Simulation summary

Q: What does DFT (PBEsol) give for the (1 1 0) face of orthorhombic Nb3SiN (space group #63) (9.4 Å thick)?
A: The D(E) averaged from about 0.2 eV below to about 0.2 eV above EF is 0.624 states/eV per atom.

Q: What does HSE06 hybrid DFT give for a F atom occupying a S lattice site (next to 3 Cd and 3 Pb) in rhombohedral SnCd2Pb2S5 (space group #166) (1 in every 20 substituted)?
A: The calculated energy of the lowest unoccupied state relative to the highest occupied state is 0.000 eV.

Q: What does HSE12s give for Ti3ZrO (space group Pm-3m)?
A: The calculated Eg is 0.00 eV.

Task: estimate the HSE06 hybrid DFT result for rock salt GaN.
Answer: calculated Eg 1.88 eV
In experiments on GaN (hexagonal), the band gap is 3.51 eV (direct, extrapolated to 0 K).

Q: What does r²SCAN+SOC give for the (1 1 0) face of orthorhombic Pd3PtW2 (space group #25) (4.5 Å thick) (remark: doubtful: it includes the strain energy of another functional's geometry)?
A: The surface formation energy is 2.02 J/m^2.

Q: What does DFT (PBEsol) give for the (11-20) surface of Sc2GeTe (space group R3m) (9.9 Å film)?
A: The surface formation energy is 1.21 J/m^2.

Q: What does r²SCAN+SOC give for the (0001) face of hexagonal Pt2Te (space group #194) (13.0 Å thick)?
A: The workfunction is 4.90 eV.

Q: What does DFT (PBEsol) give for the (0 0 1) face of monoclinic Y6Mg2C (space group #12) (5.7 Å thick)?
A: The surface formation energy is 0.99 J/m^2.

Task: estimate the r2SCAN meta-GGA result for the (1 1 0) face of tetragonal Mo3Nb2 (space group #123) (6.7 Å thick).
Answer: calculated Eg 0.00 eV

Task: estimate the HISS result for the (0001) surface of Ba3RuN3 (space group P63/m) (10.9 Å film) (remark: doubtful: the gap is so narrow that the bands may be crossed or inverted).
Answer: calculated Eg 0.04 eV

Task: estimate the r2SCAN meta-GGA result for a neutral Se vacancy defect (next to 2 Ti and 1 V) in a sheet of VTiHfSe6 (calculated in a cell of 27 atoms).
Answer: vertical height h between the lowest and highest atoms 3.226 Å, average outward breathing displacement of the defect's nearest neighbours 0.334 Å and displacement d_max of the most displaced host atom 0.392 Å

Task: estimate the DFT (PBEsol) result for C substituting for N in Hf4ZnN2S (space group P-6m2) (1 in 8).
Answer: substitution energy 1.17 eV

Q: What does HSE06 hybrid DFT give for the (0 0 1) face of orthorhombic InBiO3 (space group #62) (11.2 Å thick)?
A: The calculated direct band gap is 3.415 eV.

Q: What does rVV10 give for rhombohedral PbLa2I2 (space group #166)?
A: The formation energy per atom is -1.34 eV/atom.

Task: estimate the AM05 result for Y substituting for Pt in Ti3Pt (space group Pm-3n) (25% Y) (remark: doubtful: the average over energy may be far from the value at the Fermi level itself, and can even change the other way).
Answer: D(E) averaged from about 0.4 eV below to about 0.4 eV above EF 1.299 states/eV per atom

Task: estimate the DFT-LDA result for a neutral Li vacancy defect (site 2 of 5) in monoclinic Li8TeSe3O16 (space group #3) (calculated in a cell of 28 atoms).
Answer: net spin magnetisation per cell 1 μ_B and maximum local spin moment 0.343 μ_B

Q: What does HSE12 give for monoclinic SbGaS2Te (space group #9)?
A: The calculated widest band gap in the vicinity of the Fermi level is 1.951 eV and the calculated energy of the lowest unoccupied state relative to the highest occupied state is 1.951 eV.

Q: What does r2SCAN meta-GGA give for the (1 1 0) face of monoclinic Au3Pd7 (space group #12) (7.6 Å thick)?
A: The workfunction is 5.09 eV.

Task: estimate the PBEsol+DMFT result for tetragonal Ga2Ni2Ir2FeHf (space group #115).
Answer: largest long-lived d-shell local moment in the paramagnetic state 2.300 μ_B and largest instantaneous d-electron local moment 2.566 μ_B

Task: estimate the HSE06 hybrid DFT result for CaYPS (space group R3m).
Answer: volume 23.3 Å³/atom

Q: What does DFT (PBEsol) give for Rh substituting for Ta in TaB2 (space group P-3m1) (1 in 18)?
A: The substitution energy is 1.76 eV.

Task: estimate the OFR2 result for a (001) film of PdV (thickness ≈ 12 Å, Ni substituted for the outermost Pd).
Answer: workfunction 4.87 eV

Q: What does HSE06 hybrid DFT give for the (11-20) surface of Hf4C2SiGe (space group P-6m2) (8.1 Å film)?
A: The workfunction is 3.35 eV.

Task: estimate the r²SCAN+D3(BJ)-ATM+SOC result for the (110) surface of Hf2TaMoSi2 (space group Pmc21) (9.7 Å film).
Answer: workfunction 3.20 eV